monoclinic Zr6FeZn [C2/m], neutral Zr vacancy defect (Vac_Zr) (12-fold site), 32-atom cell, chemical potentials of the pure elements; MACE-MPA-0 (machine-learned potential); E_f: 2.38 eV
CeO [Fm-3m], (001) surface, 14.8 Å film; GAM; surface energy σ: 0.77 J m⁻²
tetragonal WCo2Ni [P4/mmm], Pd on the Ni site (Pd_Ni), 1 of 8 replaced; PBEsol (remark: doubtful: the average over energy may be far from the value at the Fermi level itself, and can even change the other way); mean density of states in a window of roughly ±0.4 eV centred on EF: 0.847 states/eV per atom
monoclinic Lu2TiO5 [P2_1/m], neutral native Ti interstitial (Ti_i), supercell of 32 atoms; r2SCAN; displacement d_max of the most displaced host atom: 0.362 Å
tetragonal BeAg2SiSe4 [I-4]; HSE06; optical transition energy (median): 6.374 eV
triclinic Sr3PdGa3 [P-1], neutral Ga vacancy defect (Vac_Ga) (next to 2 Ga), 28-atom cell, chemical potentials of the pure elements; r2SCAN; E_f: 1.14 eV
(110) orthorhombic V3AsN surface [Cmcm], slab thickness = 11.7 Å; r2SCAN+D3(BJ)-ATM (remark: doubtful: the cells may differ in a second way, such as a distortion that only some of them made, so their differences needn't come from the stated change); mean density of states in a window of roughly ±0.2 eV centred on EF: 0.657 states/eV per atom
Pt2Se3 [C2/m], neutral Se vacancy (site 2 of 3), 30-atom cell; r2SCAN-L; mean density of states in a window of roughly ±0.4 eV centred on EF: 0.366 states/eV per atom
(110) tetragonal V4MoPt5 surface [P4/mmm], slab thickness = 7.6 Å; HSE06; mean density of states in a window of roughly ±0.2 eV centred on EF: 0.803 states/eV per atom
tetragonal FeCo5Ga2 [I4/mmm], Al on the Ga site (Al_Ga), 1 of 8 replaced; PBEsol; mean density of states in a window of roughly ±0.4 eV centred on EF: 0.858 states/eV per atom; spin polarization ratio near the Fermi energy: -52.26 %; net spin magnetic moment per cell: 36.16 μ_B; highest spin magnetic moment among all atomic sites: 2.744 μ_B
monoclinic CsK3Mg2Pb2 [Pm], Sc on the Mg site (Sc_Mg), 1 of 8 replaced; r2SCAN+rVV10 (remark: doubtful: it includes the strain energy of another functional's geometry); ΔE_sub: 1.14 eV
orthorhombic HfIrCoIn [Imm2]; r2SCAN+rVV10; mean density of states in a window of roughly ±0.4 eV centred on EF: 0.321 states/eV per atom; spin polarization ratio near the Fermi energy: 58.00 %; highest spin magnetic moment among all atomic sites: 1.381 μ_B
trigonal Sn2GeS3Se3 [P3m1], Sb on the Se site (Sb_Se) (site 2 of 3), 1 of 12 replaced; r2SCAN+D3(BJ); ΔE_sub: 1.40 eV
orthorhombic CoNi4Ag3 [Cmmm]; N12; mean density of states in a window of roughly ±0.4 eV centred on EF: 1.227 states/eV per atom; spin polarization ratio near the Fermi energy: -62.31 %; highest spin magnetic moment among all atomic sites: 1.737 μ_B
rhombohedral ordered Mg0.5Hg0.5O [R-3m], Cu on the Mg site (Cu_Mg), 1 of 13 replaced; PBEsol; calculated energy gap between occupied and unoccupied states: 0.000 eV
cubic Sr2TiRuO6 [Fm-3m], Al on the Ru site (Al_Ru), 1 of 4 replaced; r2SCAN; ΔE_sub: -5.31 eV
trigonal Pt2In3 [P-3m1], Hg on the In site (Hg_In) (11-fold site), 1 of 18 replaced; PET-MAD-S 1.6 (machine-learned potential); ΔE_sub: 0.77 eV
tetragonal WCoPt2 [I4/mmm], Hf on the W site (Hf_W), 1 of 9 replaced; r2SCAN; mean density of states in a window of roughly ±0.4 eV centred on EF: 0.863 states/eV per atom; spin polarization ratio near the Fermi energy: -36.80 %; net spin magnetic moment per cell: 13.68 μ_B; highest spin magnetic moment among all atomic sites: 1.756 μ_B
rhombohedral ordered W0.5Mo0.5 [R3], neutral Mo vacancy defect (Vac_Mo) (12-fold site), supercell of 32 atoms; PBEsol; mean density of states in a window of roughly ±0.4 eV centred on EF: 0.606 states/eV per atom
tetragonal Ga3BP4 [P-4m2]; PBEsol+D3(BJ); calculated widest band gap in the vicinity of the Fermi level: 0.586 eV; calculated energy gap between occupied and unoccupied states: 0.586 eV
orthorhombic AgC4N3 [Ima2], As on the C site (As_C) (site 3 of 3), 1 of 32 replaced; HSE06+D3(BJ) (remark: doubtful); calculated widest band gap in the vicinity of the Fermi level: 1.585 eV
orthorhombic Ta2NbW2Mo2 [Amm2]; PET-MAD-S 1.6 (machine-learned potential); bulk modulus K: 173 GPa
Ca3In4Ge2 [P31m], neutral In vacancy (12-fold site), 27-atom cell, from the pure elements; MACE-MPA-0 (machine-learned potential); E_f: 0.44 eV
(10-10) hexagonal V2CrB6 surface [P6/mmm], slab thickness = 17.8 Å; rMS-RPBEl (remark: doubtful); total magnetic moment per atom: 0.09 μB/atom
B-type Sc2O3 [C2/m], Fe on the Sc site (Fe_Sc) (site 3 of 3), 1 of 12 replaced; HSE06; calculated widest band gap in the vicinity of the Fermi level: 3.795 eV; calculated energy gap between occupied and unoccupied states: 3.795 eV; net spin magnetic moment per cell: 5 μ_B; highest spin magnetic moment among all atomic sites: 4.102 μ_B [lab value: undoped Sc2O3 (cubic, Ia-3): band gap 6.0 eV]
ZrTi2Pt3Si3 [P3m1]; SevenNet-0 (machine-learned potential) (remark: without LO-TO splitting); top zone-centre optical mode: 292 1/cm
orthorhombic LaLuTa2N4O2 [Fmm2]; PBEsol; heat of formation: -2.00 eV/atom
monoclinic Mg2PdAu3Zn10 [Cm]; BEEF-vdW; mean density of states in a window of roughly ±0.4 eV centred on EF: 0.283 states/eV per atom
(010) monoclinic LaTeO4F surface [C2/m], slab thickness = 7.6 Å; PBEsol; surface energy σ: 0.32 J m⁻²
monoclinic Ag3La2GaO6 [C2/m]; SevenNet-0 (machine-learned potential) (remark: doubtful: the cell and its end members may not have kept one structure); energy relative to the composition-weighted average of AgGaO2 and AgLaO2 in their R-3m forms: 88.44 meV per atom
(110) tetragonal Y5PdAl4 surface [P4/mmm], slab thickness = 10.0 Å; PBEsol; work function: 3.41 eV
(11-20) trigonal CaAg2Se2 surface [P-3m1], slab thickness = 4.3 Å; r2SCAN; surface energy σ: 0.50 J m⁻²